r²SCAN+U gives CoMnSc2O6 (P21/c, no. 14) (absolute temperature 300 K) a lattice thermal conductivity of 4.2 W/(m K), an isotopically pure lattice thermal conductivity of 4.2 W/(m K), a lattice thermal conductivity in 100 nm grains of 3.4 W/(m K), a lattice thermal diffusivity of 1.4 mm²/s, an isochoric heat capacity of 3.13 MJ/(m³ K) and a heat capacity weighted anharmonic linewidth percent of frequency of 3.0.